Simulation summary

formula & space group & system & theory & remark & isotropic ⁶⁹Ga hyperfine coupling a [MHz] & axial ⁶⁹Ga hyperfine coupling b (A∥ = a + 2b) [MHz] \\
\hline
wurtzite GaN & P63mc & Li on Ga's site next to Sc on Ga's site, charge 0, spin 1, about Cs symmetry, nucleus: Ga with 4 N at 1.93 to 1.96 Å, 1.96 Å from the atom with the most spin, mean of 2 alike & r2SCAN on HSE06 geometries & the isotropic part lacks core polarization; in a test radical the isotropic part was over 25% off the all-electron value & -49.8 & 1.09 \\
β-Ga2O3 & C2/m & Ca on Ga's site next to In on Ga's site, charge 0, spin 1/2, on the Ga site with 6 O at a mean 2.00 Å and the Ga site with 6 O at a mean 2.00 Å, about C1 symmetry, nucleus: Ga with 6 O at 1.94 to 2.08 Å, 4.39 Å from the atom with the most spin & HSE06 & the isotropic part lacks core polarization & -8.92 & 0.74 \\
zinc-blende GaP & F-43m & N on P's site next to a vacancy of Ga, charge -1, spin 1, about C3v symmetry, nucleus: Ga with 4 P at 2.34 to 2.37 Å, 2.34 Å from the atom with the most spin, mean of 3 alike & r2SCAN on HSE06 geometries & the isotropic part lacks core polarization; in a test radical the isotropic part was over 25% off the all-electron value & -21.2 & 0.68 \\
zinc-blende GaAs & F-43m & Ga on As's site next to interstitial H, charge 0, spin 1/2, about Cs symmetry, nucleus: Ga with 3 As at 2.43 to 2.45 Å, 1 Ga at 2.57 Å and 1 H at 2.74 Å, 2.57 Å from the atom with the most spin & DD-PBE0 on HSE06 geometries & the isotropic part lacks core polarization & 278 & 58.9 \\